Computed values

Ag in Fm-3m, kink in the step along [011] on the (100) surface, unreconstructed, from the vicinal (29 -5 3) surface with kinks 11.5 Å apart and terraces 10.4 Å wide / r²SCAN+rVV10 on rescaled PBEsol geometries (remark: this method missed its lab check; not converged with the slab's thickness or the k-mesh) / kink formation energy 103 meV / mean distance between thermal kinks (estimated at 25 °C for independent kinks) 8.3 nm / mean distance between thermal kinks (estimated at 200 °C for independent kinks) 2.1 nm / mean distance between thermal kinks (estimated at 400 °C for independent kinks) 1.1 nm